First-principles data

## magnesium orthostannate (Pbam, No. 55), for T = 300 K
DFT (r2SCAN) results
median free path (heat carriers): 25 nm
median speed (heat carriers): 4.1 km/s
median lifetime (heat carriers): 6.2 ps

## HfVO<sub>4</sub> (P2/c, No. 13), for T = 300 K
r²SCAN+U results
median free path (heat carriers): 38 nm
median speed (heat carriers): 3.4 km/s
median lifetime (heat carriers): 11 ps

## high-temperature clinoenstatite (MgSiO3) (C2/c), at 300 K
DFT (r2SCAN) results
median free path (heat carriers): 36 nm
median speed (heat carriers): 4.3 km/s
median lifetime (heat carriers): 6.7 ps

## Ho<sub>2</sub>SiO<sub>4</sub>Se (Pbcm, No. 57), for T = 600 K
DFT (r2SCAN) results
median free path (heat carriers): 6.8 nm
median speed (heat carriers): 2.2 km/s
median lifetime (heat carriers): 3.3 ps

## K4Y3SbSe8 (R-3m), at 600 K
r²SCAN+rVV10 results
median free path (heat carriers): 7.1 nm
median speed (heat carriers): 2.0 km/s
median lifetime (heat carriers): 3.6 ps

## BaNi<sub>2</sub>S<sub>4</sub> (P2<sub>1</sub>/m, No. 11), for T = 600 K
DFT (r2SCAN) results
median free path (heat carriers): 19 nm
median speed (heat carriers): 2.2 km/s
median lifetime (heat carriers): 7.7 ps

## Ta3Si (P42/n), at 600 K
DFT (r2SCAN) results
median free path (heat carriers): 29 nm
median speed (heat carriers): 2.2 km/s
median lifetime (heat carriers): 19 ps

## BaSrMgSbAs (Cmc2<sub>1</sub>, No. 36), for T = 600 K
r²SCAN+rVV10 results
median free path (heat carriers): 11 nm
median speed (heat carriers): 1.8 km/s
median lifetime (heat carriers): 5.8 ps

## AgCdAlTe<sub>3</sub> (Cm, No. 8), for T = 300 K
r²SCAN+rVV10 results
median free path (heat carriers): 55 nm
median speed (heat carriers): 1.6 km/s
median lifetime (heat carriers): 32 ps

## zircon-type lutetium orthoarsenate, for T = 300 K
DFT (r2SCAN) results
median free path (heat carriers): 51 nm
median speed (heat carriers): 3.1 km/s
median lifetime (heat carriers): 16 ps

## Sr2Mg2P3 (C2/m), at 600 K
DFT (r2SCAN) results
median free path (heat carriers): 20 nm
median speed (heat carriers): 3.1 km/s
median lifetime (heat carriers): 5.1 ps

## Mg3HgO4 (Cmmm), at 300 K
DFT (r2SCAN) results
median free path (heat carriers): 3.5 nm
median speed (heat carriers): 2.9 km/s
median lifetime (heat carriers): 2.0 ps